Computed values

Crystal; Symmetry; Functional; Result
InSr2SbS5; Cmc21; r2SCAN+rVV10; "mean Bader basin volume (Sr) 18.9 Å³; mean Bader basin volume (In) 17.6 Å³; mean Bader basin volume (Sb) 20.2 Å³; mean Bader basin volume (S) 29.1 Å³"
AlZrPt2; Pnma; r2SCAN; "mean Bader basin volume (Pt) 24.1 Å³; mean Bader basin volume (Zr) 13.6 Å³; mean Bader basin volume (Al) 5.5 Å³"
szomolnokite (FeSO4·H2O); C2/c; r2SCAN+U; "mean Bader basin volume (Fe) 9.7 Å³; mean Bader basin volume (H) 1.7 Å³; mean Bader basin volume (S) 3.5 Å³; mean Bader basin volume (O) 15.1 Å³"
Al3Fe5; Im-3m; r2SCAN; "mean Bader basin volume (Fe) 15.2 Å³; mean Bader basin volume (Al) 7.9 Å³"
Hf4RhCu; P4/mmm; r2SCAN; "mean Bader basin volume (Hf) 17.4 Å³; mean Bader basin volume (Rh) 21.9 Å³; mean Bader basin volume (Cu) 18.9 Å³"
Sr4Te3I2; C2/m; r2SCAN+rVV10; "mean Bader basin volume (Sr) 20.7 Å³; mean Bader basin volume (Te) 56.2 Å³; mean Bader basin volume (I) 56.2 Å³"
HgAgKCl4; P21/m; r2SCAN+rVV10; "mean Bader basin volume (K) 21.4 Å³; mean Bader basin volume (Ag) 20.9 Å³; mean Bader basin volume (Hg) 21.2 Å³; mean Bader basin volume (Cl) 30.1 Å³"
BiAuMg4; Pmc21; r2SCAN; "mean Bader basin volume (Mg) 7.9 Å³; mean Bader basin volume (Au) 50.5 Å³; mean Bader basin volume (Bi) 52.9 Å³"
TlTcZr2; P4/mmm; r2SCAN; "mean Bader basin volume (Zr) 15.4 Å³; mean Bader basin volume (Tc) 23.0 Å³; mean Bader basin volume (Tl) 27.3 Å³"
Ag5SbTe6; C2/m; r2SCAN+rVV10; "mean Bader basin volume (Ag) 19.8 Å³; mean Bader basin volume (Sb) 23.8 Å³; mean Bader basin volume (Te) 30.2 Å³"
BiHf2As; P63/mmc; r2SCAN; "mean Bader basin volume (Hf) 15.4 Å³; mean Bader basin volume (Bi) 33.1 Å³; mean Bader basin volume (As) 25.7 Å³"
Rh5CoTi6; Cmmm; r2SCAN; "mean Bader basin volume (Ti) 9.7 Å³; mean Bader basin volume (Co) 15.6 Å³; mean Bader basin volume (Rh) 20.2 Å³"
C6H6BrClKNO3S; P21/c; r2SCAN+rVV10; "mean Bader basin volume (K) 19.2 Å³; mean Bader basin volume (C) 10.5 Å³; mean Bader basin volume (O) 18.1 Å³; mean Bader basin volume (N) 15.8 Å³; mean Bader basin volume (H) 4.9 Å³; mean Bader basin volume (S) 5.6 Å³"
GaNiPd2; Fm-3m; r2SCAN; "mean Bader basin volume (Pd) 15.8 Å³; mean Bader basin volume (Ni) 11.0 Å³; mean Bader basin volume (Ga) 11.3 Å³"
AlAg4Y5; P4/mmm; r2SCAN; "mean Bader basin volume (Y) 17.3 Å³; mean Bader basin volume (Ag) 30.2 Å³; mean Bader basin volume (Al) 30.2 Å³"
Zr2Ni3Sn2; R3m; r2SCAN; "mean Bader basin volume (Zr) 14.4 Å³; mean Bader basin volume (Ni) 15.3 Å³; mean Bader basin volume (Sn) 22.2 Å³"
ZnKSbS3; P21/m; r2SCAN+rVV10; "mean Bader basin volume (K) 20.8 Å³; mean Bader basin volume (Zn) 13.1 Å³; mean Bader basin volume (Sb) 22.7 Å³; mean Bader basin volume (S) 30.5 Å³"
Sc4C2TeSe; P-6m2; r2SCAN; "mean Bader basin volume (Sc) 10.3 Å³; mean Bader basin volume (C) 19.3 Å³; mean Bader basin volume (Te) 31.6 Å³; mean Bader basin volume (Se) 26.7 Å³"
C30H12F6N2O2S4; P-1; r2SCAN+rVV10; "mean Bader basin volume (C) 9.3 Å³; mean Bader basin volume (H) 6.0 Å³; mean Bader basin volume (O) 19.2 Å³; mean Bader basin volume (N) 16.7 Å³; mean Bader basin volume (S) 24.8 Å³; mean Bader basin volume (F) 15.0 Å³"
Al2GeSe4; Cccm; r2SCAN; "mean Bader basin volume (Al) 6.0 Å³; mean Bader basin volume (Ge) 20.9 Å³; mean Bader basin volume (Se) 33.6 Å³"
kurgantaite (SrCaB5O9Cl·H2O); -; r2SCAN; "mean Bader basin volume (Sr) 17.8 Å³; mean Bader basin volume (Ca) 12.2 Å³; mean Bader basin volume (H) 1.8 Å³; mean Bader basin volume (B) 1.3 Å³; mean Bader basin volume (O) 13.8 Å³; mean Bader basin volume (Cl) 30.4 Å³"
Ir4SrGe6; I-42m; r2SCAN; "mean Bader basin volume (Sr) 16.6 Å³; mean Bader basin volume (Ir) 20.6 Å³; mean Bader basin volume (Ge) 16.7 Å³"
Bi2Ga2La5; Cmce; r2SCAN+rVV10; "mean Bader basin volume (La) 26.4 Å³; mean Bader basin volume (Ga) 33.7 Å³; mean Bader basin volume (Bi) 45.4 Å³"
NiLa2Sb2; P63/mmc; r2SCAN+rVV10; "mean Bader basin volume (La) 23.4 Å³; mean Bader basin volume (Ni) 18.3 Å³; mean Bader basin volume (Sb) 37.0 Å³"
La10In3Sb3; P-62m; r2SCAN; "mean Bader basin volume (La) 29.3 Å³; mean Bader basin volume (In) 43.2 Å³; mean Bader basin volume (Sb) 41.7 Å³"
In3PdRu2Sc3; P-62m; r2SCAN; "mean Bader basin volume (Sc) 11.4 Å³; mean Bader basin volume (Ru) 25.6 Å³; mean Bader basin volume (Pd) 21.3 Å³; mean Bader basin volume (In) 21.1 Å³"
Ni3S4; C2/m; r2SCAN; "mean Bader basin volume (Ni) 9.5 Å³; mean Bader basin volume (S) 18.6 Å³"
Co4Al3Ge; Pmmm; r2SCAN; "mean Bader basin volume (Co) 15.9 Å³; mean Bader basin volume (Al) 5.1 Å³; mean Bader basin volume (Ge) 13.2 Å³"
GaCu5La6; Cmmm; r2SCAN; "mean Bader basin volume (La) 24.2 Å³; mean Bader basin volume (Cu) 24.6 Å³; mean Bader basin volume (Ga) 27.6 Å³"
Al3Cu2Mn2; Cmmm; r2SCAN; "mean Bader basin volume (Mn) 14.9 Å³; mean Bader basin volume (Cu) 16.1 Å³; mean Bader basin volume (Al) 10.9 Å³"
Au5Pd6Ca; Immm; r2SCAN; "mean Bader basin volume (Ca) 11.3 Å³; mean Bader basin volume (Pd) 16.3 Å³; mean Bader basin volume (Au) 18.4 Å³"
InMgCs2Sb2; Ibam; r2SCAN+rVV10; "mean Bader basin volume (Cs) 41.8 Å³; mean Bader basin volume (Mg) 8.7 Å³; mean Bader basin volume (In) 27.3 Å³; mean Bader basin volume (Sb) 52.5 Å³"